DFT results

Calculations on an interstitial H atom (H_i) in zinc-blende AlAs [F-43m, no. 216] (charge -1, C2v symmetry, local vibrational mode: the 3rd highest of 4, a bend or wag of H across its bonds to Al and Al) with r2SCAN (remark: the cell may be too small) yield a H→D isotope shift of the defect's harmonic vibrational frequency of -228.6 cm⁻¹ and a H/D wavenumber ratio in the harmonic approximation on deuteration of the defect of 1.399.

With transition-state theory on r2SCAN+rVV10, we obtain for tetrakis(dimethylamido)hafnium adsorbed on a full inhibitor layer of chlorotrimethylsilane (bound by SiMe3Cl → SiC3H9* + Cl*; 2.0 per nm²), less one molecule per cell, on bare W(110) (1.48 nm² cell) (remark: not checked against measurements; the inhibitors move aside, over an unknown barrier; with estimated vibrations) an Arrhenius activation energy for molecular desorption (250 °C) of 2.49 eV, a log10 of the pre-exponential factor for molecular desorption in s⁻¹ at 250 °C of 23.7, a log10 of the first-order rate constant for molecular desorption in s⁻¹ at 150 °C of -6.0, a log10 of the first-order rate constant for molecular desorption in s⁻¹ at 250 °C of -0.3 and a log10 of the first-order rate constant for molecular desorption in s⁻¹ at 350 °C of 3.5.

Calculations on gaseous RuF2(CO) (name: carbonyldifluororuthenium) with ωB97X-D3(BJ) yield a ZPVE of 0.318 eV, an ω_min (harmonic) of 105 cm⁻¹ and a highest harmonic frequency of 2163 cm⁻¹.

Calculations on a surface Ru atom (bonded to 9 Ru, and to C and Ga of the adsorbate; 0.1 Å above the adsorbate-free surface's top heavy atom; one of 3 alike) beside intact adsorbed GaEt3 on pristine Ru(0001) (0.99 nm⁻² coverage) with r2SCAN on r2SCAN+rVV10 geometries (remark: at best metastable, as a reacted form is lower) yield a Ru Bader charge (ground state) of -0.01 e and a Bader charge of Ru with the core hole (hole charge included) of -0.27 e.

Calculations on the reaction N-H* + AlMe2(OiPr) → N-AlMe2* + iPrOH (AlMe2(OiPr) = isopropoxodimethylaluminium) on a-Si3N4 slab terminated by NH2 (4.3 nm⁻²) and NH (4.3 nm⁻²) (surface cell area 1.16 nm², p = 10 Pa) with transition-state theory on ωB97M-V//r2SCAN+rVV10 (remark: r2SCAN+rVV10 missed its lab check on sticking probabilities; a lower path may exist; its edge-sharing tetrahedra may be unusually reactive; one patch of a glass that a learned potential made; the slab has a lower form) yield a log10 of the net turnover frequency in s⁻¹ at 150 °C, neglecting competing reactions of 3.2, a log10 of the net turnover frequency in s⁻¹ at 250 °C, neglecting competing reactions of 4.3, a log10 of the net turnover frequency in s⁻¹ at 350 °C, neglecting competing reactions of 4.3 and a log10 of the net turnover frequency in s⁻¹ at 450 °C, neglecting competing reactions of 4.1.

Calculations on TiNCl2(a) → TiNCl(a) + Cl(a) on TiN(100)-N/Ti with rev-vdW-DF2 (remark: this method puts whole depositions too far uphill) yield a reaction energy with each species adsorbed separately of 1.22 eV.

With PBE0-D3(BJ)//ωB97X-D3(BJ), we obtain for the gas-phase dissociative electron attachment e⁻ + InH2(iPr) → InH2⁻ + iPr (remark: not checked against measurements) a thermochemical onset at 0 K of 0.83 eV.

Calculations on substitutional Au on the S site in freestanding 2H-WS2 monolayer with rev-vdW-DF2 (remark: a lower bound, as the guest's own compounds aren't counted; not checked against measurements) yield a formation energy at q = 0 under tungsten-rich conditions with face-centered cubic gold as the Au source of 2.44 eV and a formation energy at q = 0 under sulfur-rich conditions with face-centered cubic gold as the Au source of 3.69 eV.